Simulation summary

Crystal  Symmetry  Functional  E_f [eV/atom]
tetragonal Nb5V3  P4/mmm, tetragonal  PET-OMat-S (machine-learned potential)  0.06